First-principles data

Within rev-vdW-DF2, the band of the twist of NH2 bonded to Hf and Si (mixed with the wag of NH2 bonded to Hf and Si; 2 modes per cell) at the reacting site before the step N-HfCl3* + NH3 → N-HfCl2(NH2)* + HCl (earlier: HfCl4 binds at N-H and loses Cl as HCl) on (0001) surface of β-Si3N4 bearing 6.0 NH2 and 6.0 NH per square nanometer (1.5 nm² cell) (remark: such values missed their lab check in r2SCAN+rVV10) is found to have an intensity-weighted band center in the harmonic approximation of 953 1/cm.
Within PBEsol, the band of the Si-H stretch of SiH bonded to two Si (one mode per cell) at the reacting site after the step Cl* + H* → HCl(g) (with both atoms from the first of two neighbouring top atoms that aren't dimerised (SiH-Cl and SiH-H); each site atom also has an outer H) on (2×1) Si(001) with H termination everywhere else (2.4 nm² cell) (remark: the product may have lower forms) is found to have a harmonic wavenumber of 2091 1/cm.
Within ωB97X-D3(BJ), gaseous TaBr2⁻ (triplet, anion of: tantalum dibromide) (remark: a ground state's spin is unsure) is found to have a harmonic vibrational frequency of mode 1 of 4 (ascending order) of 43 1/cm, a harmonic vibrational frequency of mode 2 of 4 (ascending order) of 43 1/cm, a harmonic vibrational frequency of mode 3 of 4 (ascending order) of 199 1/cm and a harmonic vibrational frequency of mode 4 of 4 (ascending order) of 250 1/cm.
Within rev-vdW-DF2, the band of the C-C stretch of CH bonded to two C and Hf (the higher in wavenumber of 2 such; 2 modes per cell) at the reacting site before the step O-H* + O-Hf(C5H5)(NMe2)2* → (O)2Hf(C5H5)(NMe2)* + HNMe2 (earlier: HfCp(NMe2)3 binds at O-H and loses NMe2 as HNMe2) on amorphous SiO2 with 4.1 OH/nm² (1.5 nm² cell) (remark: such values missed their lab check in r2SCAN+rVV10; one small patch, and a learned potential made the glass) is found to have an intensity-weighted band center in the harmonic approximation of 1361 1/cm.
Within PBEsol at r2SCAN's lattice, a H interstitial in HfO2 (No. 29) (charge +1, C1 symmetry, local vibrational mode: the 2nd highest of 3, a bend or wag of H across its bond to O) is found to have a harmonic wavenumber of 931 1/cm.
Within HSE06 at r2SCAN's lattice, the complex formed by a C antisite on the Si site and Cl incorporated on the C sublattice in 4H-SiC (4H polytype, charge +3, Cs symmetry, local vibrational mode: the 3rd highest of 4, mostly of atoms other than the defect's C, in a phonon gap) (remark: its lab check passed, but had no case like this) is found to have a harmonic wavenumber of 654 1/cm.
Within HSE06 at r2SCAN's lattice, N on O's site next to N on O's site in HfZrO4 (Pc) (polar orthorhombic phase, Hf and Zr in alternate (001) planes, charge +4, at a 4-fold site of O, C1 symmetry, local vibrational mode: the only one, mainly a stretch of N-N) (remark: its lab check passed, but had no case like this) is found to have a harmonic wavenumber of 2346 1/cm.
The band of the antisymmetric deformation of SiH3 bonded to Si (4 modes per cell) at the reacting site after the step Si2H6(g) → SiH3* + SiH3* (at the two atoms of one dimer (bare Si and bare Si)) on otherwise H-covered Si0.25Ge0.75(001)-2×1 (2.5 nm² cell) was studied in PBEsol (remark: the product may have lower forms), where its intensity-weighted band center in the harmonic approximation equals 885 1/cm.